DFT results

We ran HSE06 on the Sc_La defect in hexagonal La2O3 (net charge +1, electron spin 1/2, roughly Cs local symmetry) and found that its combined contribution of all lanthanum atoms to the net spin magnetisation is -0.01 electrons, its combined contribution of all oxygen atoms to the net spin magnetisation is 1.02 electrons and its combined contribution of all scandium atoms to the net spin magnetisation is -0.01 electrons.